Calculated properties

At the r2SCAN level, LuPtSn (P-62m) (after r2SCAN structural relaxation) shows a product ρλ of resistivity and mean free path (constant mean free path, along a) of 47.1 ×10⁻¹⁶ Ω m², a product ρλ of resistivity and mean free path (constant mean free path, along c) of 14.0 ×10⁻¹⁶ Ω m² and a product ρλ of resistivity and mean free path (constant mean free path, from the conductivity's mean over directions) of 26.3 ×10⁻¹⁶ Ω m².
At the PBEsol level, CrB-type YSi (remark: not checked against measurements) shows a product ρλ of resistivity and mean free path (constant mean free path, along a) of 54.1 ×10⁻¹⁶ Ω m², a product ρλ of resistivity and mean free path (constant mean free path, along b) of 31.1 ×10⁻¹⁶ Ω m², a product ρλ of resistivity and mean free path (constant mean free path, along c) of 7.95 ×10⁻¹⁶ Ω m² and a product ρλ of resistivity and mean free path (constant mean free path, averaged over directions) of 17.0 ×10⁻¹⁶ Ω m².
At the PBEsol level, PbPt2O4 (P-1) (crystal structure from r²SCAN, cell edges a, b, c in order of increasing length) shows a product ρλ of resistivity and mean free path (constant mean free path, from the conductivity's mean over directions) of 27.5 ×10⁻¹⁶ Ω m².
According to PBEsol, B2 RuAl (Pm-3m) (r2SCAN structure) has a product ρλ of resistivity and mean free path (constant mean free path) of 5.56 ×10⁻¹⁶ Ω m².
At the r2SCAN level, skutterudite RhP3 (after r2SCAN structural relaxation) (remark: its Fermi surface is small, so slight doping could change this greatly) shows a product ρλ of resistivity and mean free path (constant mean free path) of 264 ×10⁻¹⁶ Ω m².
According to RPBE, ScCu2 (I4/mmm) (remark: not checked against measurements) has a product ρλ of resistivity and mean free path (constant mean free path, along a) of 13.7 ×10⁻¹⁶ Ω m², a product ρλ of resistivity and mean free path (constant mean free path, along c) of 15.3 ×10⁻¹⁶ Ω m² and a product ρλ of resistivity and mean free path (constant mean free path, averaged over directions) of 14.2 ×10⁻¹⁶ Ω m².
According to PBEsol, B2 MgAg (Pm-3m) (after r2SCAN structural relaxation) has a product ρλ of resistivity and mean free path (constant mean free path) of 9.17 ×10⁻¹⁶ Ω m².
At the LAK level, LiMgPdSn (F-43m) (after r2SCAN structural relaxation) shows a product ρλ of resistivity and mean free path (constant mean free path) of 12.1 ×10⁻¹⁶ Ω m².
At the r2SCAN level, YNiGe3 (Cmmm) (r2SCAN structure, axes a < c < b) shows a product ρλ of resistivity and mean free path (constant mean free path, along a) of 15.4 ×10⁻¹⁶ Ω m², a product ρλ of resistivity and mean free path (constant mean free path, along b) of 55.7 ×10⁻¹⁶ Ω m², a product ρλ of resistivity and mean free path (constant mean free path, along c) of 17.1 ×10⁻¹⁶ Ω m² and a product ρλ of resistivity and mean free path (constant mean free path, from the conductivity's mean over directions) of 21.2 ×10⁻¹⁶ Ω m².
According to LAK, CrGa4 (Im-3m) (r2SCAN structure) has a product ρλ of resistivity and mean free path (constant mean free path) of 117 ×10⁻¹⁶ Ω m².
According to RPBE, Sc2RuIn (P4/mmm) (remark: not checked against measurements) has a product ρλ of resistivity and mean free path (constant mean free path, along a) of 23.5 ×10⁻¹⁶ Ω m², a product ρλ of resistivity and mean free path (constant mean free path, along c) of 12.2 ×10⁻¹⁶ Ω m² and a product ρλ of resistivity and mean free path (constant mean free path, averaged over directions) of 18.0 ×10⁻¹⁶ Ω m².
At the r²SCAN + spin-orbit coupling level, SrSn (Cmcm) (r²SCAN geometry, c < a < b setting) shows a product ρλ of resistivity and mean free path (constant mean free path, along a) of 40.3 ×10⁻¹⁶ Ω m², a product ρλ of resistivity and mean free path (constant mean free path, along b) of 76.1 ×10⁻¹⁶ Ω m², a product ρλ of resistivity and mean free path (constant mean free path, along c) of 28.3 ×10⁻¹⁶ Ω m² and a product ρλ of resistivity and mean free path (constant mean free path, from the conductivity's mean over directions) of 41.0 ×10⁻¹⁶ Ω m².
According to PBEsol, BaPtSb (P-6m2) (after r2SCAN structural relaxation) (remark: without dispersion, so weakly bound layers or chains may lie too far apart) has a product ρλ of resistivity and mean free path (constant mean free path, along a) of 13.3 ×10⁻¹⁶ Ω m², a product ρλ of resistivity and mean free path (constant mean free path, along c) of 61.0 ×10⁻¹⁶ Ω m² and a product ρλ of resistivity and mean free path (constant mean free path, from the conductivity's mean over directions) of 17.9 ×10⁻¹⁶ Ω m².
At the r²SCAN + spin-orbit coupling level, Lu5Ge3C (P63/mcm) (after r2SCAN structural relaxation) shows a product ρλ of resistivity and mean free path (constant mean free path, along a) of 53.8 ×10⁻¹⁶ Ω m², a product ρλ of resistivity and mean free path (constant mean free path, along c) of 14.3 ×10⁻¹⁶ Ω m² and a product ρλ of resistivity and mean free path (constant mean free path, from the conductivity's mean over directions) of 28.0 ×10⁻¹⁶ Ω m².
According to PBEsol, NbNiP (Pnma) (r2SCAN structure, axes b < a < c) has a product ρλ of resistivity and mean free path (constant mean free path, along a) of 38.9 ×10⁻¹⁶ Ω m², a product ρλ of resistivity and mean free path (constant mean free path, along b) of 42.3 ×10⁻¹⁶ Ω m², a product ρλ of resistivity and mean free path (constant mean free path, along c) of 33.4 ×10⁻¹⁶ Ω m² and a product ρλ of resistivity and mean free path (constant mean free path, from the conductivity's mean over directions) of 37.9 ×10⁻¹⁶ Ω m².
According to r2SCAN, ZrSb (P213) (after r2SCAN structural relaxation) has a product ρλ of resistivity and mean free path (constant mean free path) of 19.0 ×10⁻¹⁶ Ω m².
At the PBEsol level, Pt2Sn3 (P63/mmc) (after r2SCAN structural relaxation) shows a product ρλ of resistivity and mean free path (constant mean free path, along a) of 12.1 ×10⁻¹⁶ Ω m², a product ρλ of resistivity and mean free path (constant mean free path, along c) of 26.6 ×10⁻¹⁶ Ω m² and a product ρλ of resistivity and mean free path (constant mean free path, from the conductivity's mean over directions) of 14.8 ×10⁻¹⁶ Ω m².
According to HSE06, CaPdCd (Pnma) (relaxed using the r2SCAN functional, b the shortest axis and c the longest) has a product ρλ of resistivity and mean free path (constant mean free path, along a) of 16.4 ×10⁻¹⁶ Ω m², a product ρλ of resistivity and mean free path (constant mean free path, along b) of 13.8 ×10⁻¹⁶ Ω m², a product ρλ of resistivity and mean free path (constant mean free path, along c) of 15.0 ×10⁻¹⁶ Ω m² and a product ρλ of resistivity and mean free path (constant mean free path, from the conductivity's mean over directions) of 15.0 ×10⁻¹⁶ Ω m².
According to PBEsol, D019 MoRh3 (P63/mmc) (remark: not checked against measurements) has a product ρλ of resistivity and mean free path (constant mean free path, along a) of 9.55 ×10⁻¹⁶ Ω m², a product ρλ of resistivity and mean free path (constant mean free path, along c) of 7.72 ×10⁻¹⁶ Ω m² and a product ρλ of resistivity and mean free path (constant mean free path, averaged over directions) of 8.85 ×10⁻¹⁶ Ω m².
At the PBEsol level, L12 ScGa3 (Pm-3m) (remark: not checked against measurements) shows a product ρλ of resistivity and mean free path (constant mean free path) of 9.08 ×10⁻¹⁶ Ω m².
At the PBEsol level, B2 PdCu (remark: not checked against measurements) shows a product ρλ of resistivity and mean free path (constant mean free path) of 8.64 ×10⁻¹⁶ Ω m².
According to r²SCAN + spin-orbit coupling, delafossite CoPdO2 (after r2SCAN structural relaxation) has a product ρλ of resistivity and mean free path (constant mean free path, along a) of 15.5 ×10⁻¹⁶ Ω m², a product ρλ of resistivity and mean free path (constant mean free path, along c) of 4520 ×10⁻¹⁶ Ω m² and a product ρλ of resistivity and mean free path (constant mean free path, from the conductivity's mean over directions) of 23.3 ×10⁻¹⁶ Ω m².
At the HSE06 level, ScRhGe (Pnma) (r2SCAN structure, axes b < a < c) shows a product ρλ of resistivity and mean free path (constant mean free path, along a) of 45.9 ×10⁻¹⁶ Ω m², a product ρλ of resistivity and mean free path (constant mean free path, along b) of 27.5 ×10⁻¹⁶ Ω m², a product ρλ of resistivity and mean free path (constant mean free path, along c) of 34.5 ×10⁻¹⁶ Ω m² and a product ρλ of resistivity and mean free path (constant mean free path, from the conductivity's mean over directions) of 34.4 ×10⁻¹⁶ Ω m².
According to r²SCAN + spin-orbit coupling, CuS2 (Pnnm) (remark: not checked against measurements) has a product ρλ of resistivity and mean free path (constant mean free path, along a) of 9.60 ×10⁻¹⁶ Ω m², a product ρλ of resistivity and mean free path (constant mean free path, along b) of 15.0 ×10⁻¹⁶ Ω m², a product ρλ of resistivity and mean free path (constant mean free path, along c) of 13.4 ×10⁻¹⁶ Ω m² and a product ρλ of resistivity and mean free path (constant mean free path, averaged over directions) of 12.2 ×10⁻¹⁶ Ω m².